Calculated properties

We ran SevenNet-l3i5 (machine-learned potential) on Au3Sc4 [R-3m] and found that its C44 is 23.74 GPa, its Poisson's ratio from the Hill-averaged bulk and shear moduli is 0.383, its polycrystalline longitudinal elastic wave velocity v_l is 3.616 km/s, its polycrystalline transverse sound velocity is 1.575 km/s and its Debye temperature (elastic) is 190.2 K. When VTa2C [P6_3/mmc] is calculated with SevenNet-0 (machine-learned potential), the C44 is 36.23 GPa, the Poisson's ratio from the Hill-averaged bulk and shear moduli is 0.396, the polycrystalline longitudinal elastic wave velocity v_l is 4.832 km/s, the polycrystalline transverse sound velocity is 2.008 km/s and the Debye temperature (elastic) is 279.8 K. When Zn5S4Te [I-4] is calculated with PET-OMat-S+D3(BJ) (machine-learned potential), the C44 is 42.53 GPa, the Poisson's ratio from the Hill-averaged bulk and shear moduli is 0.306, the polycrystalline longitudinal elastic wave velocity v_l is 4.867 km/s, the polycrystalline transverse sound velocity is 2.572 km/s and the Debye temperature (elastic) is 310.4 K. When Ni3IrSc2 [R-3m] is calculated with SevenNet-0 (machine-learned potential), the C44 is 30.51 GPa, the Poisson's ratio from the Hill-averaged bulk and shear moduli is 0.378, the polycrystalline longitudinal elastic wave velocity v_l is 4.657 km/s, the polycrystalline transverse sound velocity is 2.062 km/s and the Debye temperature (elastic) is 284.3 K. When RuMoNbZr [F-43m] is calculated with DFT-HSE06, the C44 is 66.41 GPa, the Poisson's ratio from the Hill-averaged bulk and shear moduli is 0.311, the polycrystalline longitudinal elastic wave velocity v_l is 5.964 km/s, the polycrystalline transverse sound velocity is 3.125 km/s and the Debye temperature (elastic) is 407.5 K. When WRbCs2O3F3 [R3] is calculated with DFT-r2SCAN, the C44 is 20.66 GPa, the highest zone-center phonon frequency of the computed cell is 921.8 cm⁻¹, the enthalpy of mixing ΔH_mix from the R3 end members Rb3WO3F3 and Cs3WO3F3 is -24.89 meV/atom, the Poisson's ratio from the Hill-averaged bulk and shear moduli is 0.302, the polycrystalline longitudinal elastic wave velocity v_l is 3.335 km/s and the polycrystalline transverse sound velocity is 1.777 km/s. We ran PET-OMat-S (machine-learned potential) on PdFe8 [I4/mmm] and found that its C44 is 95.91 GPa, its Poisson's ratio from the Hill-averaged bulk and shear moduli is 0.307, its polycrystalline longitudinal elastic wave velocity v_l is 5.381 km/s, its polycrystalline transverse sound velocity is 2.841 km/s and its Debye temperature (elastic) is 411.2 K. When Y2Ag [P4/mmm] is calculated with PET-MAD-S 1.6 (machine-learned potential), the C44 is 32.11 GPa, the Poisson's ratio from the Hill-averaged bulk and shear moduli is 0.292, the polycrystalline longitudinal elastic wave velocity v_l is 3.780 km/s, the polycrystalline transverse sound velocity is 2.050 km/s and the Debye temperature (elastic) is 226.8 K. We ran MACE-MPA-0 (machine-learned potential) on Mg2In2O5 [R3m] and found that its C44 is 47.74 GPa, its Poisson's ratio from the Hill-averaged bulk and shear moduli is 0.342, its polycrystalline longitudinal elastic wave velocity v_l is 6.027 km/s, its polycrystalline transverse sound velocity is 2.951 km/s and its Debye temperature (elastic) is 415.5 K. We ran PET-MAD-S 1.6 (machine-learned potential) on In3CuAgLa [P-6m2] and found that its C44 is 33.28 GPa, its Poisson's ratio from the Hill-averaged bulk and shear moduli is 0.328, its polycrystalline longitudinal elastic wave velocity v_l is 3.962 km/s, its polycrystalline transverse sound velocity is 2.006 km/s and its Debye temperature (elastic) is 237.9 K. When SnCd4Se2Te3 [R3m] is calculated with PET-OMAD-S (machine-learned potential), the C44 is 28.49 GPa, the Poisson's ratio from the Hill-averaged bulk and shear moduli is 0.319, the polycrystalline longitudinal elastic wave velocity v_l is 3.453 km/s, the polycrystalline transverse sound velocity is 1.779 km/s and the Debye temperature (elastic) is 201.0 K. We ran PET-OMat-S (machine-learned potential) on AlPtLaSi2 [I4mm] and found that its C44 is 58.74 GPa, its Poisson's ratio from the Hill-averaged bulk and shear moduli is 0.306, its polycrystalline longitudinal elastic wave velocity v_l is 4.857 km/s, its polycrystalline transverse sound velocity is 2.570 km/s and its Debye temperature (elastic) is 319.5 K. We ran DFT-PBEsol on silver indium ditelluride [I-42m] and found that its C44 is 0.81 GPa, its highest zone-center phonon frequency of the computed cell is 211.1 cm⁻¹ and its Poisson's ratio from the Hill-averaged bulk and shear moduli is 0.354. When CaPd3Au2 [P6/mmm] is calculated with PET-OMat-S (machine-learned potential), the C44 is 38.88 GPa, the Poisson's ratio from the Hill-averaged bulk and shear moduli is 0.325, the polycrystalline longitudinal elastic wave velocity v_l is 3.890 km/s, the polycrystalline transverse sound velocity is 1.980 km/s and the Debye temperature (elastic) is 245.7 K. When RuTi5 [P4/mmm] is calculated with PET-MAD-S 1.6 (machine-learned potential), the C44 is 69.85 GPa, the Poisson's ratio from the Hill-averaged bulk and shear moduli is 0.288, the polycrystalline longitudinal elastic wave velocity v_l is 5.525 km/s, the polycrystalline transverse sound velocity is 3.013 km/s and the Debye temperature (elastic) is 392.7 K. We ran SevenNet-l3i5 (machine-learned potential) on Cs2SbOF5 [I4mm] and found that its C44 is 5.44 GPa, its Poisson's ratio from the Hill-averaged bulk and shear moduli is 0.324, its polycrystalline longitudinal elastic wave velocity v_l is 2.198 km/s, its polycrystalline transverse sound velocity is 1.122 km/s and its Debye temperature (elastic) is 131.1 K. When Al4SbAsBi2 [I-4] is calculated with MACE-MPA-0 (machine-learned potential), the C44 is 27.77 GPa, the Poisson's ratio from the Hill-averaged bulk and shear moduli is 0.317, the polycrystalline longitudinal elastic wave velocity v_l is 3.961 km/s, the polycrystalline transverse sound velocity is 2.050 km/s and the Debye temperature (elastic) is 220.9 K. When Hg4Se3Te [R3m] is calculated with BEEF-vdW, the C44 is 9.55 GPa, the Poisson's ratio from the Hill-averaged bulk and shear moduli is 0.357, the polycrystalline longitudinal elastic wave velocity v_l is 2.602 km/s, the polycrystalline transverse sound velocity is 1.226 km/s and the Debye temperature (elastic) is 127.4 K. When ZnNiPtSc [I-4m2] is calculated with MACE-MPA-0 (machine-learned potential), the C44 is 79.17 GPa, the Poisson's ratio from the Hill-averaged bulk and shear moduli is 0.352, the polycrystalline longitudinal elastic wave velocity v_l is 4.562 km/s, the polycrystalline transverse sound velocity is 2.179 km/s and the Debye temperature (elastic) is 295.5 K. We ran SevenNet-l3i5 (machine-learned potential) on Cd5OTe4 [I-4m2] and found that its C44 is 16.57 GPa, its Poisson's ratio from the Hill-averaged bulk and shear moduli is 0.362, its polycrystalline longitudinal elastic wave velocity v_l is 3.149 km/s, its polycrystalline transverse sound velocity is 1.464 km/s and its Debye temperature (elastic) is 155.6 K. When CaCs2Br2I2 [I4/mmm] is calculated with DFT-PBEsol, the C44 is 2.64 GPa, the highest zone-center phonon frequency of the computed cell is 211.4 cm⁻¹, the Poisson's ratio from the Hill-averaged bulk and shear moduli is 0.313, the polycrystalline longitudinal elastic wave velocity v_l is 2.405 km/s, the polycrystalline transverse sound velocity is 1.255 km/s and the Debye temperature (elastic) is 119.5 K. When AlHg2CuTe4 [I-4] is calculated with PET-MAD-S 1.6 (machine-learned potential), the C44 is 25.61 GPa, the Poisson's ratio from the Hill-averaged bulk and shear moduli is 0.329, the polycrystalline longitudinal elastic wave velocity v_l is 3.232 km/s, the polycrystalline transverse sound velocity is 1.631 km/s and the Debye temperature (elastic) is 172.9 K. When Ti2Zr3VN6 [P-3m1] is calculated with PET-OMat-S (machine-learned potential), the C44 is 160.2 GPa, the Poisson's ratio from the Hill-averaged bulk and shear moduli is 0.269, the polycrystalline longitudinal elastic wave velocity v_l is 8.042 km/s, the polycrystalline transverse sound velocity is 4.519 km/s and the Debye temperature (elastic) is 677.7 K. When Zr4SiC2P [P-6m2] is calculated with PET-OMAD-S (machine-learned potential), the C44 is 136.2 GPa, the Poisson's ratio from the Hill-averaged bulk and shear moduli is 0.242, the polycrystalline longitudinal elastic wave velocity v_l is 6.958 km/s, the polycrystalline transverse sound velocity is 4.060 km/s and the Debye temperature (elastic) is 536.9 K.